AlH(acac)(ads) on Ru(0001), acac: acetylacetonate; rev-vdW-DF2; net adsorbate charge (Bader partitioning of the electron density) 0.75 e; adsorption-induced work function change at a coverage of one adsorbate per 1.02 nm² -1.79 eV; upper end of the adsorbate's harmonic vibrational spectrum 3121 cm-1
SiClI2(ads) on Mo3Si(110) with Si termination; rev-vdW-DF2; net adsorbate charge (Bader partitioning of the electron density) -0.34 e; adsorption-induced work function change at a coverage of one adsorbate per 1.35 nm² 0.14 eV; upper end of the adsorbate's harmonic vibrational spectrum 495 cm-1
AlEt3 adsorbed on dried amorphous SiO2, with strained, exposed Si and 1.4 free OH per nm², molecular adsorption, coverage 0.69 nm⁻²; r2SCAN+rVV10 (remark: one small patch, and a learned potential made the glass; the surface is metastable, as it has a lower form; at best metastable, as a reacted form is lower in r2SCAN+rVV10); Bader net charge on the adsorbed molecule or its fragments 0.04 e; ΔE_vac on adsorption 0.27 eV
Ni(cyclo[C(CHCH3)CHCHCHCH]) adsorbed on Ni/Si-terminated NiSi(111); rev-vdW-DF2; net adsorbate charge (Bader partitioning of the electron density) -0.80 e; adsorption-induced work function change at a coverage of one adsorbate per 1.16 nm² -0.70 eV; upper end of the adsorbate's harmonic vibrational spectrum 3151 cm-1